| formula | symmetry | system | measured | theory | remark | result |
|---|---|---|---|---|---|---|
| Ti3Mo2Cu | P-3m1 | - | - | BLYP | - | density of states N(E) averaged over approximately EF ± 0.2 eV 0.993 states/eV per atom |
| InBr | Cmcm | - | - | PET-OMAD-S+D3(BJ) (machine-learned potential) | - | lowest q = 0 optical phonon frequency ν_opt (minus sign if imaginary) 25.21 cm^-1 |
| ReTa2 | I4/mmm | on the lattice of Ta2Cr | - | DFT (PBEsol) | - | C13 240.3 GPa; C33 490.1 GPa; C44 165.1 GPa; VRH Poisson's ratio 0.301; polycrystalline P-wave velocity 5.293 km s⁻¹; transverse sound velocity vt of the polycrystalline aggregate 2.823 km s⁻¹ |
| Pb4S7Sn3 | Imm2 | -3% uniaxial strain along [100] | - | DFT (PBEsol) | - | volume per atom 24.6 Å3/atom |
| La2YAlO6 | I4/m | - | - | MACE-MPA-0 (machine-learned potential) | - | volume per atom 13.2 Å3/atom |
| PdPt2AgO6 | Cmmm | +1.6% biaxial strain in the (001) plane | - | DFT (PBEsol) | - | volume per atom 11.7 Å3/atom |
| Mn14FeGa | Amm2 | - | - | r2SCAN meta-GGA | doubtful | formation energy 0.00 eV/atom |
| BaO3Ti | I4/m | - | BaO3Ti (P4mm): electron mass = 6.5 m_e | AK13 | doubtful | electron effective mass m* 2.44 mₑ |
| BiMoN3 | Ama2 | +2% uniaxial strain along [100], other dimensions held | - | SevenNet-l3i5 (machine-learned potential) | - | strain-induced change in total energy 4.196 meV/atom; σ (uniaxial, tension positive) 4.096 GPa |
| Fe3Co4Ni5 | Pmm2 | - | - | EAM (force field) | - | volume per atom 11.2 Å3/atom |
| MnFePtCo | Imm2 | -3.6% uniaxial strain along [100] | - | HSE12s | doubtful: it relaxed to a cell whose proportions differ from the given one's by over 8% | density of states N(E) averaged over approximately EF ± 0.4 eV 0.322 states/eV per atom; maximum spin magnetic moment on a single atom 4.450 μ_B; strain-induced change in total energy 10.68 meV/atom; σ (uniaxial, tension positive) -4.543 GPa |
| C14H8N2Se3 | Pca2_1 | at 2 GPa | - | MS0 | - | calculated lowest direct band-gap energy E_dir 1.363 eV |